Simulation summary

crystal; space group; case; functional; result; experiment
ZrNiZn4; R3m; -; r²SCAN; "density ρ 7.79 g/cm³; energy above the convex hull of competing phases 131 meV per atom; atomization energy per atom 2.88 eV atom⁻¹; DOS at EF 0.68 per eV per atom"; -
orthorhombic YVO₃; -; neutral point defect Vac_O, oxygen-rich environment; HSE06; defect formation enthalpy ΔHf 6.0 eV; -
orthorhombic LiSr₂Ge₃; Pnnm; (100) surface plane, slab: large; RPBE; Ead of H using RPBE -0.343 eV; -
orthorhombic Cu₃TaSe₂S₂; Cmm2; -; HSE06+D3; net magnetic moment μ 0.0 μB/atom; -
tetragonal Li₂MgAl₅; I4/mmm; -; r²SCAN; ΔEf -0.1 eV atom⁻¹; -
β-Mg₃As₂; -; -; r2SCAN+rVV10; "density ρ 3.52 g/cm³; atomization energy per atom 3.07 eV atom⁻¹"; Mg3As2 (Mn2O3 type, Ia-3): density = 3.148 g/cm³
tetragonal TcBe₄Cd₃Sn₈P₁₆; I4̄; -; r²SCAN; ΔEf -0.2 eV atom⁻¹; -
CuHg3Cd8Te12; P1; -; r2SCAN+rVV10; "density ρ 6.37 g/cm³; energy above the convex hull of competing phases 23 meV per atom; atomization energy per atom 2.33 eV atom⁻¹; DOS at EF 0.29 per eV per atom"; -
BiNbO4; P-1; Ta on Bi's site; r2SCAN, against HSE06's band edges; ionization energy of the deepest defect level, measured from the nearer band edge 0.72 eV; -
monoclinic HfTi₅N₅; C2/m; (201) surface plane; r²SCAN; surface energy γ 2.1 J/m²; -
Pd2AuBi; Fm-3m; (110) surface; RPBE; "adsorption energy of CO calculated with the RPBE functional -0.77 eV; adsorption energy of COOH calculated with the RPBE functional 0.01 eV; E_ads(CO) − E_ads(COOH) (RPBE) -0.78 eV"; -
hexagonal BaPt₅; P6/mmm; (0001) surface plane, slab: large; r²SCAN; *CO adsorption energy ΔE from r2SCAN -2.49 eV; -
orthorhombic BaSrSb₃; Pnna; -; r2SCAN+rVV10; atomic volume 35 Å³ per atom; -
YRe2; P63/mmc; -; r²SCAN; bulk modulus B 214 GPa; -
monoclinic ordered Bi₂Te₀.₅S₂.₅; C2/m; (101) surface plane; r2SCAN+rVV10; surface energy γ 0.3 J/m²; -
MgZnSn2As4; I-4; Na on Zn's site; the study of a defect (r2SCAN+rVV10, against HSE06's band edges); "formation energy of the defect with the Fermi level at mid-gap, under growth conditions that favour it 1.28 eV; defect formation energy at mid-gap on the lowest-energy site under the most favorable growth conditions 1.28 eV"; -